* RhVTe2 (space group P21/m), (001) surface: r²SCAN+rVV10 surface energy 0.75 J/m2
* Ti2VCoZnSi (space group Cmcm, orthorhombic): r²SCAN states at Fermi level 0.56 per eV per atom
* intermetallic La2Fe3Sn5 (space group Pmma, orthorhombic): r²SCAN density 7.34 g/cm³, energy above competing phases 51 meV/atom, cohesive energy 4.21 eV/atom, states at Fermi level 0.48 per eV per atom
* hafnium tungsten oxide HfW4O12 (space group P-1, triclinic): r²SCAN+U bulk modulus 147 GPa
* NaBa3Y(BO3)3Cl (space group C2221): r²SCAN volume 15.5 Å³/atom
* Mn5Cu3 (space group P4/mmm): r²SCAN density 7.23 g/cm³, energy above competing phases 94 meV/atom, cohesive energy 3.50 eV/atom, states at Fermi level 0.48 per eV per atom
* TiC6 (space group R-3m), u: 5.4, j: 0.2, double counting: fixed, bands: pbesol, kelvin: 600: PBEsol+DMFT at 600 K with U = 5.4 eV, J = 0.2 eV and a fixed double counting magnetic ions' share of the states at the poorer edge of the gap by DMFT, taken as 0 if there is no gap or a wide band sets it 0.00 %
* V2B2O5 (space group Pna2_1, orthorhombic): r²SCAN+U computed least direct gap 2.24 eV
* intermetallic Ti2Mn2FeAl (space group Cmcm, orthorhombic): r²SCAN density 5.56 g/cm³, energy above competing phases 53 meV/atom, cohesive energy 4.24 eV/atom, states at Fermi level 0.72 per eV per atom
* CdZnSnSb2Se (0001) surface (space group P3m1, trigonal): r²SCAN+rVV10 surface energy 0.35 J/m2
* HgBe4Se5 (space group I-4): r²SCAN+rVV10 magnetic moment 0.00 μB/atom
* HC(NH2)2FeS2 (space group P-1, triclinic): HSE06 computed least direct gap 2.98 eV
* cesium cerium chloride CsCe2Cl6 (space group C2, monoclinic): r²SCAN+U volume 36.2 Å³/atom
* barium lanthanum vanadium oxide BaLaV2O6 (space group P4/mmm, tetragonal), (102) face: r²SCAN surface energy 1.33 J/m2
* PbMg2O4 (space group Fd-3m): r²SCAN density 6.37 g/cm³, energy above competing phases -1 meV/atom, cohesive energy 4.64 eV/atom
* intermetallic VMo (space group Imma, orthorhombic): r²SCAN computed band gap 0.00 eV
* potassium copper titanium oxide K2CuTiO4 (space group P-4n2, tetragonal): r²SCAN+rVV10 formation energy -2.11 eV/atom
* BiSb2Se5 (space group P-3m1, trigonal): r²SCAN+rVV10 volume 27.5 Å³/atom
* palladium silver germanide Pd3AgGe (space group P2_1/c, monoclinic): r²SCAN density 10.73 g/cm³, energy above competing phases 23 meV/atom, cohesive energy 4.15 eV/atom, states at Fermi level 0.31 per eV per atom
* Mg5V3O8 (space group Amm2): the RPA on the spins' coupling (on r²SCAN+U's orbitals) lead of parallel spins by the RPA -198 meV per magnetic atom
* rhenium iron boride Re2FeB (space group P6_3/mmc, hexagonal): r²SCAN shear modulus 133 GPa, Young's modulus 345 GPa
* Ge2TeS6 (space group Cmmm, orthorhombic): r²SCAN+rVV10 volume 25.2 Å³/atom
* manganese cobaltite (Co2MnO4) (space group P4_122, tetragonal): r²SCAN+U shear modulus 68 GPa, Young's modulus 180 GPa
* Fr2Nd2MgCdPo6 (013) surface (space group Amm2, orthorhombic): r²SCAN+rVV10 surface energy 0.35 J/m2